| crystal | space group | functional | result |
|---|---|---|---|
| LiPaTiS4 | Imma | DFT (r2SCAN) | closest Li–S contact distance 2.43 Å; closest Ti–S contact distance 2.53 Å; closest Pa–S contact distance 2.66 Å |
| Ta3SeBr6Cl | P3m1 | r²SCAN+rVV10 | closest Ta–Se contact distance 2.51 Å; closest Ta–Br contact distance 2.55 Å; closest Ta–Cl contact distance 2.71 Å |
| RuZn15 | P-6m2 | DFT (r2SCAN) | minimum Zn–Zn interatomic distance 2.63 Å; closest Ru–Zn contact distance 2.64 Å |
| Cs3Ti3Te11 | P21/c | r²SCAN+rVV10 | closest Ti–Te contact distance 2.65 Å; closest Cs–Te contact distance 3.71 Å |
| La2AgSn | P21/m | DFT (r2SCAN) | closest Ag–Sn contact distance 2.97 Å; closest La–Ag contact distance 3.24 Å |
| Mg2Pd3Al | P-3m1 | DFT (r2SCAN) | closest Mg–Pd contact distance 2.65 Å; closest Pd–Al contact distance 2.67 Å |
| K3Bi3US8 | R-3m | r²SCAN+rVV10 | closest U–S contact distance 2.73 Å; closest Bi–S contact distance 2.83 Å; closest K–S contact distance 3.17 Å |
| TiNb12Al3 | Pmmm | DFT (r2SCAN) | minimum Nb–Nb interatomic distance 2.52 Å; closest Nb–Al contact distance 2.88 Å; closest Ti–Nb contact distance 2.90 Å |
| Ca3Ac2UAs6 | C2/m | r²SCAN+rVV10 | closest U–As contact distance 2.78 Å; closest Ca–As contact distance 2.97 Å; closest Ac–As contact distance 3.11 Å |
| MgMnGa2O6 | R3 | r²SCAN+U | closest Mn–O contact distance 1.91 Å; closest Ga–O contact distance 1.92 Å; closest Mg–O contact distance 2.00 Å |
| Hf3Mn4P4 | Immm | DFT (r2SCAN) | closest Mn–P contact distance 2.31 Å; closest Hf–P contact distance 2.68 Å |
| C10H14N2O3 | P-1 | r²SCAN+rVV10 | closest H–N contact distance 1.04 Å; closest C–H contact distance 1.08 Å; closest O–N contact distance 1.24 Å; closest C–O contact distance 1.28 Å; minimum C–C interatomic distance 1.37 Å |
| ScCoRuP2 | I-4m2 | DFT (r2SCAN) | minimum P–P interatomic distance 2.22 Å; closest Co–P contact distance 2.27 Å; closest Ru–P contact distance 2.27 Å; closest Sc–P contact distance 2.91 Å |
| MgCu5Ga7 | Imm2 | DFT (r2SCAN) | closest Cu–Ga contact distance 2.50 Å; minimum Cu–Cu interatomic distance 2.53 Å; minimum Ga–Ga interatomic distance 2.55 Å; closest Mg–Ga contact distance 2.80 Å |
| NbFe4Sn | F-43m | DFT (r2SCAN) | minimum Fe–Fe interatomic distance 2.46 Å; closest Fe–Sn contact distance 2.89 Å; closest Nb–Fe contact distance 2.89 Å |
| FePt6Sn | P4/mmm | DFT (r2SCAN) | closest Fe–Pt contact distance 2.74 Å; minimum Pt–Pt interatomic distance 2.74 Å; closest Pt–Sn contact distance 2.79 Å |